Calculated properties

At the LDA level, Ga3 In1 Se2 Y4 (space group Pm) (remark: doubtful: it includes the strain energy of another functional's geometry) shows an E_mix (ref. Y2Ga2Se and Y2In2Se, both R-3m) of 12.03 meV atom⁻¹.